Computed values

bare copper(111), reaction Ru(chd)(CO)3 → Ru(chd)(CO)2* + CO* (Ru(chd)(CO)3 = tricarbonyl(1,3-cyclohexadiene)ruthenium) at a full inhibitor layer of butanethiol (bound by BuSH → C4H9S* + ½ H2; 6.1 per nm²), less one molecule per cell,, 1.48 nm² supercell, gas pressure 10 Pa
functional: transition-state theory on optB88-vdW//r²SCAN+rVV10
remark: not checked against measurements; with estimated vibrations
log10 of the rate constant of the reaction from the adsorbed state in s⁻¹ (250 °C): -15.8

bare tungsten(110), reaction MoO2Cl2 → MoO2Cl* + Cl* at a full inhibitor layer of butanethiol (bound by BuSH → C4H9S* + ½ H2; 6.1 per nm²), less one molecule per cell,, 1.48 nm² supercell, gas pressure 10 Pa
functional: transition-state theory on optB88-vdW//r²SCAN+rVV10
remark: not checked against measurements; from a constrained structure, not a true saddle; the adsorbed precursor is ionized, so this holds only at about one per cell; the inhibitors move aside, over an unknown barrier; the reference layer relaxed to a lower form; the top may be a constrained point on the way into the layer; with estimated vibrations
log10 of the rate constant of the reaction from the adsorbed state in s⁻¹ (400 °C): 11.0

bare ruthenium(0001), reaction Ru(tmm)(CO)3 → Ru(tmm)(CO)2* + CO* (Ru(tmm)(CO)3 = tricarbonyl(trimethylenemethane)ruthenium) at a full inhibitor layer of (tert-butyl)(dimethylamino)dimethylsilane (bound by SiMe2(tBu)(NMe2) → SiC8H20N* + ½ H2; 1.9 per nm²), 1.57 nm² supercell, gas pressure 10 Pa
functional: transition-state theory on optB88-vdW//r²SCAN+rVV10
remark: not checked against measurements; from a constrained structure, not a true saddle; the inhibitors move aside, over an unknown barrier; the rate leaves out the wait in a deeper state, so may be far too fast; the top may be a constrained point on the way into the layer; with estimated vibrations
log10 of the rate constant of the reaction from the adsorbed state in s⁻¹ (250 °C): -1.3

amine-functionalized monoclinic HfO2(001) bearing 3.8 bridging NH2 and 3.8 bridging OH groups per square nanometer, reaction Hf(NMe2)4 → HfC8H24N4(H)* (in which the surface's O-H bond parts, with what it took from the surface in brackets; Hf(NMe2)4 = tetrakis(dimethylamido)hafnium), 1.06 nm² supercell, gas pressure 10 Pa
functional: transition-state theory on rev-vdW-DF2//r²SCAN+rVV10
remark: this method missed its lab check on sticking probabilities; crowded by its periodic images; the slab has a lower form; with estimated vibrations
log10 of the rate constant of the reaction from the adsorbed state in s⁻¹ (250 °C): 12.1

TiN(111), with a full layer of O in the places of the next N, and H on one O in three, reaction O-H* + Ru(PhEt)(Et-chd) → O-Ru(Et-chd)(PhEt·H)* (Ru(PhEt)(Et-chd) = (1-ethyl-1,4-cyclohexadiene)(ethylbenzene)ruthenium), 0.93 nm² cell, gas at 10 Pa
functional: transition-state theory on rev-vdW-DF2//r²SCAN+rVV10
remark: this method missed its lab check on sticking probabilities; a higher saddle may lie on the way; a structure isn't fully relaxed; crowded by its periodic images; with estimated vibrations
log10 of the rate constant of the reaction from the adsorbed state in s⁻¹ (250 °C): -3.6

amorphous SiO2 film surface with an areal OH density of 4.1/nm², reaction O-H* + Ir(MeCp)(chd) → O-Ir(MeCp)(chd·H)* (Ir(MeCp)(chd) = (1,3-cyclohexadiene)(methylcyclopentadienyl)iridium) at a full inhibitor layer of (dimethylamino)trimethylsilane (bound by SiMe3(NMe2) + H* → SiC3H9* + C2H7N; 2.8 per nm²), less one molecule per cell,, 1.45 nm² supercell, gas pressure 10 Pa
functional: transition-state theory on HSE06-D3(BJ)//r²SCAN+rVV10
remark: not checked against measurements; one patch of a glass that a learned potential made; the slab has a lower form; with estimated vibrations
log10 of the rate constant of the reaction from the adsorbed state in s⁻¹ (250 °C): -9.3

wurtzite CoO(0001) with 5.7 bridging OH per nm² (a model of native cobalt oxide), reaction O-[C3H9Si]* + Ru(EtCp)2 → O-Ru(EtCp)* + [C3H9Si]EtCp (Ru(EtCp)2 = bis(ethylcyclopentadienyl)ruthenium) at a full inhibitor layer of (dimethylamino)trimethylsilane (bound by SiMe3(NMe2) + H* → SiC3H9* + C2H7N; 2.8 per nm²), less one molecule per cell,, 1.40 nm² supercell, gas pressure 10 Pa
functional: transition-state theory on optB88-vdW//r²SCAN+rVV10
remark: not checked against measurements; a higher saddle may lie on the way; from a constrained structure, not a true saddle; this method nearly closes the oxide's gap; with estimated vibrations
log10 of the rate constant of the reaction from the adsorbed state in s⁻¹ (250 °C): -24.0

(0001) facet of wurtzite-type ZnO bearing 5.6 bridging hydroxyl (OH) groups per square nanometer, reaction O-H* + Hf(NMe2)4 → O-Hf(NMe2)3* + HNMe2 (Hf(NMe2)4 = tetrakis(dimethylamido)hafnium) at a full inhibitor layer of aniline (bound by aniline + OH* → C6H6N* + H2O; 4.9 per nm²), less one molecule per cell,, 1.44 nm² supercell, gas pressure 10 Pa
functional: transition-state theory on optB88-vdW//r²SCAN+rVV10
remark: not checked against measurements; from a constrained structure, not a true saddle; its electronic state is in doubt; the polar slab has an unscreened field; with estimated vibrations
log10 of the rate constant of the reaction from the adsorbed state in s⁻¹ (250 °C): -29.1